Simulation summary

formula, space group, system, method, remark, result
FeSi-type PtAl, -, "tantalum on the platinum site (TaPt), sublattice concentration 1/32", HSE06, -, density of states within about 0.4 eV of the Fermi level 0.161 states/eV per atom
Ti10Ge7, P-31m, "V substituting for Ti (site 2 of 3), 1 in 20", PBEsol, -, density of states within about 0.4 eV of the Fermi level 0.709 states/eV per atom
Sn3Ge2S2Se8, P-3m1, "bismuth on the sulfur site (BiS), sublattice concentration 1/6", HSE06+D3(BJ), doubtful: it relaxed to a cell whose proportions differ from the given one's by over 8%, density of states within about 0.4 eV of the Fermi level 0.140 states/eV per atom
Ca2IrSn8, P4/mmm, "neutral vacancy on the tin sublattice (VSn) (site 2 of 3), calculated in a cell of 33 atoms", PBEsol, -, density of states within about 0.4 eV of the Fermi level 0.443 states/eV per atom
BaPdN, P42/mmc, -, HSEsol, -, density of states within about 0.4 eV of the Fermi level 0.352 states/eV per atom
Nb4AuSiC2, P-6m2, -, HSE12s, -, density of states within about 0.4 eV of the Fermi level 0.383 states/eV per atom
TaNb4VN6, R3, "iron on the vanadium site (Fe_V), sublattice concentration 1/4", r2SCAN+rVV10, -, density of states within about 0.4 eV of the Fermi level 0.208 states/eV per atom; spin polarisation near the Fermi level 2.25 %; net spin moment of the cell 2.665 μB; largest spin moment on one atom 3.171 μB
AgCuTl2Cl6, I4/mmm, "germanium on the thallium site (GeTl), sublattice concentration 1/8", r2SCAN, -, density of states within about 0.4 eV of the Fermi level 0.240 states/eV per atom
Ti3Se, I-4, -, PBEsol, -, density of states within about 0.4 eV of the Fermi level 0.870 states/eV per atom; shear modulus (Hill average) 64.14 GPa; Young's modulus (Hill average) 166.9 GPa; elastic constant C11 218.1 GPa; elastic constant C12 113.4 GPa; elastic constant C13 84.66 GPa
TaW2SnS8, -, "neutral vacancy on the sulfur sublattice (VS) (next to 1 Ta and 2 W) in a sheet, calculated in a cell of 36 atoms", LDA, -, density of states within about 0.4 eV of the Fermi level 0.369 states/eV per atom
L12-ordered CoPt3, -, "tantalum on the platinum site (TaPt), sublattice concentration 1/24", PBEsol, -, density of states within about 0.4 eV of the Fermi level 1.245 states/eV per atom; spin polarisation near the Fermi level -46.77 %; largest spin moment on one atom 1.845 μB
Hf5CuPb3, P63/mcm, "tantalum on the hafnium site (TaHf) (8-fold site), x_Ta = 5%", PBEsol, -, density of states within about 0.4 eV of the Fermi level 0.704 states/eV per atom
Nb6AgHg3, Amm2, -, r2SCAN, -, density of states within about 0.4 eV of the Fermi level 0.568 states/eV per atom; shear modulus (Hill average) 47.10 GPa; Young's modulus (Hill average) 126.3 GPa; energy of mixing from Nb3Ag2 and Nb3Hg2 in the I4/mmm structure -13.74 meV/atom; Poisson's ratio (Hill average) 0.341; longitudinal speed of sound in a polycrystal 4.177 km/s
Nb4W3C3N4, P3m1, -, r2SCAN+rVV10, -, density of states within about 0.4 eV of the Fermi level 0.181 states/eV per atom
NbGeTe4, -, "neutral vacancy on the tellurium sublattice (VTe) (next to 2 Nb and 3 Te) in a sheet, calculated in a cell of 36 atoms", HISS, "doubtful: the cells may differ in a second way, such as a distortion that only some of them made, so their differences needn't come from the stated change", density of states within about 0.4 eV of the Fermi level 0.295 states/eV per atom
NbPd2, Immm, "indium on the palladium site (InPd), sublattice concentration 1/18", r2SCAN, -, density of states within about 0.4 eV of the Fermi level 0.572 states/eV per atom
CaNi3Cu2, P6/mmm, "cobalt on the nickel site (CoNi), sublattice concentration 1/18", PBEsol, -, density of states within about 0.4 eV of the Fermi level 0.960 states/eV per atom; spin polarisation near the Fermi level -12.00 %; largest spin moment on one atom 1.352 μB
Au2Ag, I41/amd, -, r2SCAN+SOC, -, density of states within about 0.4 eV of the Fermi level 0.300 states/eV per atom
Zr2VCN2, P3m1, "neutral vacancy on the carbon sublattice (v_C), calculated in a cell of 24 atoms", OFR2, "doubtful: the cells may be in different spin or electronic states, so their differences needn't come from the stated change", density of states within about 0.4 eV of the Fermi level 0.354 states/eV per atom
TaNbMoAl9, Fmm2, "neutral interstitial hydrogen (H_i), calculated in a cell of 36 atoms", PBEsol, -, density of states within about 0.4 eV of the Fermi level 0.332 states/eV per atom
Ag8As, I4/mmm, "lithium on the silver site (LiAg) (next to 11 Ag and 1 As), sublattice concentration 1/24", HISS, -, density of states within about 0.4 eV of the Fermi level 0.237 states/eV per atom
Ta3Nb5N8, P-6m2, "molybdenum on the tantalum site (MoTa) (site 1 of 2), x_Mo = 16.7%", LAK, -, density of states within about 0.4 eV of the Fermi level 0.197 states/eV per atom
Ba4PtPdBr2, P2/m, -, N12, -, density of states within about 0.4 eV of the Fermi level 0.526 states/eV per atom
La2Ag2Sn3, P21/m, "neutral vacancy on the tin sublattice (VSn) (6-fold site), calculated in a cell of 28 atoms", PBEsol, -, density of states within about 0.4 eV of the Fermi level 0.389 states/eV per atom